First-principles data

V₄N (space group No. 221) (-0.5% equibiaxial strain in (110)) was studied in DFT (LDA), where its theoretical bandgap energy equals 0.00 eV.